r²SCAN+rVV10 gives P212121 GeF2(100) on I-42m Cu2ZnGeS4(001) a work of separation of 0.26 J/m^2, a closest atomic contact across the interface of 2.38 Å and an interface dipole (ID) of -0.60 eV.

r²SCAN+rVV10 predicts that the Mo₂C(101) (ζ-Fe2N type)/Mo(110) interface has a film–substrate separation of 1.60 Å.